Calculated properties

[MACE-MPA-0 (machine-learned potential)] BN₂Sc (space group P3m1) (remark: doubtful: the cell is unstable against strain in DFT): elastic stiffness coefficient c11 = 167.5 GPa, elastic stiffness coefficient c12 = 218.1 GPa, elastic stiffness coefficient c13 = 139.1 GPa, elastic stiffness coefficient c33 = 341.2 GPa, elastic stiffness coefficient c44 = -33.08 GPa
[PET-OMat-S (machine-learned potential)] N₂PtTi (space group R-3m): elastic stiffness coefficient c11 = 283.8 GPa, elastic stiffness coefficient c12 = 243.4 GPa, elastic stiffness coefficient c13 = 164.5 GPa, elastic stiffness coefficient c33 = 260.8 GPa, elastic stiffness coefficient c44 = -293.6 GPa